- amorphous In-Zn oxide (In:Zn = 1:1), O atom (bonded to 2 In and 2 Zn at 2.00 to 2.13 Å), defect-free, quenched sample 6: r²SCAN (remark: such values missed their lab check; a learned potential made the glass) electric quadrupole coupling constant C_Q of the O-17 nucleus 3.38 MHz, ηQ 0.50